First-principles data

We ran DFT-HSE06 on tetragonal Sn<sub>4</sub>Au<sub>3</sub>AgLa<sub>2</sub> (space group P-4m2) and found that its density of states within about 0.4 eV of the Fermi energy is 0.316 states/eV per atom.

We ran PET-OMat-S (machine-learned potential) on Y substituting for La (14-fold site) in La3Ir2 (space group R-3) (1 in 18) and found that its substitutional energy is -0.25 eV.

When tetragonal Ni<sub>2</sub>Co<sub>5</sub>Fe<sub>7</sub> (space group P4/mmm) is calculated with PET-OMat-S (machine-learned potential), the incompressibility is 164 GPa.

We ran DFT-PBEsol on hexagonal AlPtCa (space group P-62m) and found that its calculated bandgap energy is 0.00 eV.

When orthorhombic Hf<sub>2</sub>ScCaN<sub>4</sub> (space group Imma) is calculated with r²SCAN+D3(BJ)-ATM, the cell volume per atom is 12.1 A^3/atom.

We ran DFT (LDA) on a W atom occupying a Pt lattice site in fluorite-type platinum dialuminide (1 in every 8 substituted) (remark: doubtful: it includes the strain energy of another functional's geometry) and found that its substitutional energy is 4.95 eV.

When a neutral Sc vacancy in rock-salt ScN (space group Fm-3m) (32-atom cell, Sc-rich) is calculated with DFT-r2SCAN (remark: doubtful: a missing or small moment may come from starting with too little spin, or none), the E<sub>f</sub> is 10.16 eV.

We ran DFT-HSE06 on a neutral Li-on-Cd antisite (site 2 of 2) in LiCd2AlSe4 (space group I-4) (40-atom cell) (remark: doubtful: the run may have ended in a false, metastable or unconverged electronic or spin state) and found that its calculated widest DOS gap near the Fermi level E<sub>F</sub> is 2.792 eV and its calculated energy gap between occupied and unoccupied states is 0.000 eV.

When monoclinic AuCs<sub>4</sub>HCl<sub>2</sub> (space group P2/m) is calculated with DFT-PBEsol, the calculated widest DOS gap near the Fermi level E<sub>F</sub> is 2.257 eV and the calculated energy gap between occupied and unoccupied states is 2.257 eV.

When orthorhombic Rb<sub>2</sub>TeSe<sub>2</sub> (space group Cmc2<sub>1</sub>) is calculated with DFT-r2SCAN, the hole eff. mass (directional harmonic avg.) is 1.061 mₑ, the shear modulus (VRH average) is 9.77 GPa, the Hill Young's modulus E<sub>H</sub> is 24.26 GPa, the Poisson's ratio (Hill) is 0.242, the polycrystalline longitudinal sound velocity is 2.608 km s⁻¹ and the v<sub>t</sub> (polycrystal) is 1.521 km s⁻¹.

When a Li atom occupying a Mg lattice site (12-fold site) in monoclinic Ag<sub>4</sub>YMg<sub>8</sub> (space group C2/m) (1 in every 16 substituted) is calculated with DFT-r2SCAN, the substitutional energy is 0.08 eV.

When the neutral N interstitial in orthorhombic WNb<sub>2</sub>TaP<sub>4</sub> (space group Pmm2) (32-atom supercell, referenced to the pure elements) is calculated with DFT-HSE06 (remark: doubtful: it includes the strain energy of another functional's geometry), the E<sub>f</sub> is 1.83 eV.

We ran DFT-r2SCAN on Si substituting for C in YScCS (space group P63mc) (1 in 8) and found that its lattice constant a is 3.628 angstrom, its c is 12.50 angstrom, its average distance from the dopant site to its 6 nearest neighbors is 2.614 angstrom and its relative variation of the volume per atom is 3.194 %.

When rhombohedral MoVTi<sub>2</sub>C<sub>4</sub> (space group R3m) is calculated with r²SCAN-L (remark: doubtful: it includes the strain energy of another functional's geometry), the formation enthalpy is -0.65 eV atom⁻¹.

When a Pb atom occupying an In lattice site (site 5 of 8) in monoclinic In<sub>8</sub>N<sub>5</sub>P<sub>3</sub> (space group Pm) (1 in every 16 substituted) is calculated with r²SCAN+SOC, the density of states within about 0.4 eV of the Fermi energy is 0.110 states/eV per atom.

We ran r²SCAN+SOC on the (100) surface plane of tetragonal Zn<sub>3</sub>LaSi (space group I4mm) (8.3 Å thick layer) (remark: doubtful: it includes the strain energy of another functional's geometry) and found that its specific surface energy is 1.27 J/m².